LaCu2B2C in I4/mmm was studied in HISS, where its density of states N(E) averaged over approximately EF ± 0.2 eV equals 0.197 states/eV per atom.